First-principles data

| crystal | symmetry | system | functional | remark | theoretical band gap [eV] |
|---|---|---|---|---|---|
| orthorhombic ScTiIr | Pnma | - | HSE06 | - | 0.00 |
| orthorhombic LaPt₂Au₂ | Immm | - | HSE06 | - | 0.00 |
| half-Heusler TiRhSb | F-43m | (110) surface, 10.7 Å film | BEEF-vdW | doubtful: the gap is so narrow that the bands may be crossed or inverted | 0.10 |
| Mg₂Rh | - | (110)-cut slab, about 11 Å thick, with In for the outermost Mg | LDA | - | 0.00 |